DFT results

compound	space group	system	functional	remark	result
Cs3BiO	Cm, #8	H_{i} defect	r2SCAN+rVV10, against HSE06's band edges	-	donor ionization energy 0.98 eV; acceptor charge transition level referenced to the VBM 0.31 eV; distance of the deepest charge transition level from the closer band edge 0.31 eV; formation energy of interstitial H⁺ with the Fermi level at the valence band maximum 0.56 eV
BeZnPo2	I-42d, #122	H_{i} defect	r2SCAN, against HSE06's band edges	-	donor ionization energy 0.84 eV; acceptor charge transition level referenced to the VBM 0.55 eV; distance of the deepest charge transition level from the closer band edge 0.55 eV; formation energy of interstitial H⁺ with the Fermi level at the valence band maximum 1.44 eV
BaIn2O4	P21/c, #14	Na_{i} defect	a hydrogen-like model (on r2SCAN's band mass)	a hydrogen-like estimate	donor ionization energy 0.01 eV; distance of the deepest charge transition level from the closer band edge 0.01 eV
BeSiB2As4	I-4, #82	H_{i} defect	r2SCAN, against HSE06's band edges	-	donor ionization energy 0.74 eV; acceptor charge transition level referenced to the VBM 0.71 eV; distance of the deepest charge transition level from the closer band edge 0.71 eV; formation energy of interstitial H⁺ with the Fermi level at the valence band maximum 1.72 eV